DFT results

Task: estimate the r2SCAN, with a core hole result for Al$_3$Mn (No. 221) (element: Al).
Answer: site-averaged aluminum 2p3/2 XPS binding energy calculated with a core hole 72.72 eV and site-to-site spread in Al 2p3/2 binding energy (max − min) 0.00 eV

Q: What does r2SCAN, with a core hole give for Y6Ga2Al (Immm) (element: Al)?
A: The site-averaged aluminum 2p3/2 XPS binding energy calculated with a core hole is 71.85 eV and the site-to-site spread in Al 2p3/2 binding energy (max − min) is 0.11 eV.

Task: estimate the r2SCAN, with a core hole result for cubic Laves phase Al$_2$Gd.
Answer: site-averaged aluminum 2p3/2 XPS binding energy calculated with a core hole 72.18 eV and site-to-site spread in Al 2p3/2 binding energy (max − min) 0.00 eV